Computed values

Task: estimate the r2SCAN result for Mg5In6 [P-1, no. 2].
Answer: L* 89, a* coordinate in CIELAB color space -1, CIELAB b* -3 and CIELAB chroma C* 4

Task: estimate the r2SCAN+rVV10 result for Y6GaTe3Se2 [C2/m, no. 12].
Answer: L* 61, a* coordinate in CIELAB color space 0.00, CIELAB b* 4 and CIELAB chroma C* 4

Task: estimate the r2SCAN result for KNb4O6 [P4/mmm].
Answer: L* 69, a* coordinate in CIELAB color space 3, CIELAB b* 1 and CIELAB chroma C* 3

Q: What does r2SCAN give for Zr4ZnGeC2 [P-6m2]?
A: The L* is 75, the a* coordinate in CIELAB color space is 0.00, the CIELAB b* is 6 and the CIELAB chroma C* is 6.

Task: estimate the r2SCAN result for TaGa [Cmcm, no. 63].
Answer: L* 76, a* coordinate in CIELAB color space 0.00, CIELAB b* 3 and CIELAB chroma C* 3

Q: What does r2SCAN give for BaIr2GaB [I4mm, no. 107]?
A: The L* is 69, the a* coordinate in CIELAB color space is 3, the CIELAB b* is 2 and the CIELAB chroma C* is 3.

Q: What does r2SCAN give for Pd3Se [Cmcm, no. 63]?
A: The L* is 74, the a* coordinate in CIELAB color space is 9, the CIELAB b* is 2 and the CIELAB chroma C* is 9.

Q: What does r2SCAN give for Rh6Ge2Si [P-62m, no. 189]?
A: The L* is 80, the a* coordinate in CIELAB color space is 4, the CIELAB b* is 5 and the CIELAB chroma C* is 6.

Q: What does r2SCAN give for SrY3Zn4 [P4/mmm, no. 123]?
A: The L* is 76, the a* coordinate in CIELAB color space is 0.00, the CIELAB b* is 0.00 and the CIELAB chroma C* is 0.00.

Task: estimate the r2SCAN result for La2YPd4Sn3 [P-4m2].
Answer: L* 73, a* coordinate in CIELAB color space 1, CIELAB b* 8 and CIELAB chroma C* 8

Task: estimate the r2SCAN result for Pd2AuZn3 [P4/mmm, no. 123].
Answer: L* 85, a* coordinate in CIELAB color space 5, CIELAB b* 17 and CIELAB chroma C* 18

Task: estimate the r2SCAN result for Y2Pt9Al [Cmmm].
Answer: L* 83, a* coordinate in CIELAB color space -1, CIELAB b* 4 and CIELAB chroma C* 5